formula & case & functional & remark & result \\
\hline
amorphous In-Ga-Zn-O (In:Ga:Zn = 2:1:2) & Zn atom (neighbours O at 1.97, 1.98, 1.99 and 2.09 Å; nearest metal Zn at 2.89 Å; 4.09 Å from the defect) at interstitial H (charge 0; as H on metal; nearest metals Zn at 1.7 Å, Ga at 3.0 Å, Zn at 3.4 Å, In at 3.4 Å and In at 3.5 Å) & r²SCAN & a learned potential made the glass; the structure isn't a minimum in HSE06; this form is never the stable one in HSE06 & integrated s spin density within the atom's PAW sphere -0.001 electrons; l = 1 projected spin population in the atom's PAW augmentation sphere 0.000 electrons; atomic d spin population ρd within the PAW radius 0.005 electrons \\
low-density a-InGaZnO4 (ρ = 5.53 g/cm³) & In atom (neighbours O at 2.07, 2.10, 2.11, 2.16, 2.20 and 2.48 Å; nearest metal Ga at 3.00 Å; 4.68 Å from the defect) at interstitial H (charge 0; as H on metal; nearest metals Zn at 1.8 Å, In at 2.4 Å, Zn at 2.5 Å, In at 2.9 Å and Ga at 3.2 Å) & LAK on r²SCAN geometries & a learned potential made the glass; this form is never the stable one in HSE06 & integrated s spin density within the atom's PAW sphere 0.001 electrons; l = 1 projected spin population in the atom's PAW augmentation sphere 0.004 electrons; atomic d spin population ρd within the PAW radius 0.002 electrons \\
amorphous In-Ga-Zn-O (In:Ga:Zn = 5:1:6) & In atom (neighbours O at 2.08, 2.13, 2.15, 2.15, 2.26 and 2.37 Å; nearest metal Zn at 3.03 Å; 3.13 Å from the defect) at interstitial H (charge 0; as H on metal; nearest metals Zn at 1.7 Å, In at 2.5 Å, Zn at 3.1 Å, In at 3.1 Å and In at 3.3 Å) & LAK on r²SCAN geometries & a learned potential made the glass; the structure isn't a minimum in HSE06; this form is never the stable one in HSE06 & integrated s spin density within the atom's PAW sphere -0.002 electrons; l = 1 projected spin population in the atom's PAW augmentation sphere -0.003 electrons; atomic d spin population ρd within the PAW radius 0.000 electrons \\
gallium zinc oxide (amorphous, 5 Ga per 1 Zn) & O atom (neighbours Ga at 1.85 Å (which has 5 O), Ga at 1.86 Å (5 O), Zn at 1.99 Å (4 O); 2.82 Å from the defect) at an O vacancy (charge +1; the missing O was bonded to 2 Ga and 2 Zn; nearest metals Ga at 1.8 Å, Zn at 2.0 Å, Zn at 2.2 Å, Ga at 2.3 Å and Ga at 3.2 Å) & HSE06 on r²SCAN geometries & a learned potential made the glass; this form is never the stable one in HSE06 & integrated s spin density within the atom's PAW sphere 0.011 electrons; l = 1 projected spin population in the atom's PAW augmentation sphere 0.068 electrons \\
amorphous In-Ga-Zn-O (In:Ga:Zn = 1:1:4) & H atom (neighbours Zn at 1.64 Å (which has 3 O), Zn at 1.73 Å (4 O); nearest O at 2.68 and 2.73 Å) at an O vacancy holding one H (charge 0; as H on metal; the missing O was bonded to 4 Zn; nearest metals Zn at 1.5 Å, Zn at 2.3 Å, Zn at 2.9 Å, Zn at 3.1 Å and Zn at 3.2 Å) & r²SCAN & a learned potential made the glass; it may ionize in a larger cell; this form is never the stable one in HSE06 & integrated s spin density within the atom's PAW sphere 0.006 electrons \\
amorphous In-Ga-Zn-O (In:Ga:Zn = 4:2:3) & In atom (neighbours O at 2.06, 2.17, 2.18 and 2.31 Å; nearest metal Zn at 3.01 Å; 2.12 Å from the defect) with the most spin in its sphere at an O vacancy (charge +1; the missing O was bonded to 3 In and 1 Zn; nearest metals Zn at 2.0 Å, In at 2.1 Å, In at 2.5 Å, In at 3.0 Å and Zn at 3.6 Å) & r²SCAN & a learned potential made the glass; it may ionize in a larger cell; this form is never the stable one in HSE06 & integrated s spin density within the atom's PAW sphere 0.077 electrons; l = 1 projected spin population in the atom's PAW augmentation sphere 0.041 electrons; atomic d spin population ρd within the PAW radius 0.008 electrons \\
amorphous In-Ga-Zn-O (In:Ga:Zn = 3:2:1) & Ga atom (neighbours O at 1.83 and 1.83 Å; H at 1.76 Å; nearest metal Zn at 2.81 Å; 1.76 Å from the defect) with the most spin in its sphere at an O vacancy holding one H (charge 0; as H on metal; the missing O was bonded to 2 In and 1 Ga; nearest metals Ga at 1.9 Å, In at 2.0 Å, In at 2.3 Å, Ga at 3.3 Å and Zn at 3.4 Å) & r²SCAN & a learned potential made the glass; it may ionize in a larger cell; this form is never the stable one in HSE06 & integrated s spin density within the atom's PAW sphere 0.152 electrons; l = 1 projected spin population in the atom's PAW augmentation sphere 0.116 electrons; atomic d spin population ρd within the PAW radius 0.004 electrons \\
indium gallium oxide (amorphous, 1 In per 1 Ga) & Ga atom (neighbours O at 1.84, 1.95, 2.02 and 2.06 Å; nearest metal Ga at 2.73 Å; 1.74 Å from the defect) with the most spin in its sphere at an O vacancy (charge +1; the missing O was bonded to 1 In and 2 Ga; nearest metals Ga at 1.7 Å, Ga at 1.8 Å, In at 2.5 Å, In at 3.5 Å and In at 3.8 Å) & HSE06 on r²SCAN geometries & a learned potential made the glass; this form is never the stable one in HSE06 & integrated s spin density within the atom's PAW sphere 0.074 electrons; l = 1 projected spin population in the atom's PAW augmentation sphere 0.087 electrons; atomic d spin population ρd within the PAW radius 0.011 electrons \\
amorphous Ga2O3 & H atom (neighbours Ga at 1.71 Å (which has 4 O), Ga at 1.92 Å (3 O), Ga at 2.02 Å (5 O); nearest O at 2.31 and 2.40 Å) at an O vacancy holding one H (charge 0; as H on metal; the missing O was bonded to 4 Ga; nearest metals Ga at 1.6 Å, Ga at 2.0 Å, Ga at 2.2 Å, Ga at 2.2 Å and Ga at 3.3 Å) & HSE06 on r²SCAN geometries & a learned potential made the glass; it may ionize in a larger cell; this form is never the stable one in HSE06 & integrated s spin density within the atom's PAW sphere 0.020 electrons \\
gallium zinc oxide (amorphous, 2 Ga per 1 Zn) & O atom (neighbours Ga at 1.79 Å (which has 3 O), Zn at 1.91 Å (4 O), Zn at 2.07 Å (4 O); 1.72 Å from the defect) at an O vacancy holding one H (charge 0; as H on metal; the missing O was bonded to 2 Ga and 1 Zn; nearest metals Zn at 1.6 Å, Ga at 1.9 Å, Ga at 2.2 Å, Zn at 3.3 Å and Zn at 3.6 Å) & LAK on r²SCAN geometries & a learned potential made the glass; this form is never the stable one in HSE06 & integrated s spin density within the atom's PAW sphere 0.004 electrons; l = 1 projected spin population in the atom's PAW augmentation sphere 0.103 electrons \\
indium zinc oxide (amorphous, 1 In per 1 Zn) & In atom (neighbours O at 2.16, 2.22, 2.22, 2.25, 2.26 and 2.28 Å; nearest metal Zn at 2.89 Å; 4.84 Å from the defect) at an O vacancy (charge +1; the missing O was bonded to 1 In and 2 Zn; nearest metals Zn at 1.7 Å, Zn at 2.0 Å, In at 2.4 Å, In at 3.4 Å and Zn at 3.6 Å) & HSE06 on r²SCAN geometries & a learned potential made the glass; the structure isn't a minimum in HSE06; it may ionize in a larger cell; this form is never the stable one in HSE06 & integrated s spin density within the atom's PAW sphere 0.004 electrons; l = 1 projected spin population in the atom's PAW augmentation sphere 0.001 electrons; atomic d spin population ρd within the PAW radius 0.000 electrons \\
gallium zinc oxide (amorphous, 1 Ga per 1 Zn) & Zn atom (neighbours O at 1.94, 1.98, 2.06 and 2.10 Å; nearest metal Zn at 2.60 Å; 4.74 Å from the defect) at an O vacancy (charge +1; the missing O was bonded to 1 Ga and 2 Zn; nearest metals Ga at 1.8 Å, Zn at 2.1 Å, Zn at 2.2 Å, Ga at 2.9 Å and Ga at 3.3 Å) & r²SCAN & a learned potential made the glass; this form is never the stable one in HSE06 & integrated s spin density within the atom's PAW sphere 0.002 electrons; l = 1 projected spin population in the atom's PAW augmentation sphere 0.001 electrons; atomic d spin population ρd within the PAW radius 0.001 electrons \\